At the HSE06 level, KPaS3 (R-3) shows a calculated minimum vertical gap between the valence and conduction bands of 2.93 eV, a calculated Eg^SOC of 2.74 eV and a calculated lowest direct energy gap with spin–orbit effects of 2.74 eV.